crystal; system; functional; remark; log₁₀ of the forward reaction rate (s⁻¹) including zero-point energy at 125 °C; log₁₀ of the forward reaction rate (s⁻¹) including zero-point energy at 400 °C
Si dangling bond bonded to two C atoms and one N atom near the interface between nitrided SiO₂ and 4H-SiC(112̄0); 0.6 Å into the 4H-SiC from interface 1, total charge 0, reaction: Si• + H2O → Si-OH + H; HISS + transition-state theory with a kT/h prefactor; "one path at one site in one model; the bonds that change differ from those named; the reactants have a lower arrangement; not checked against measurements"; 3.9; 7.8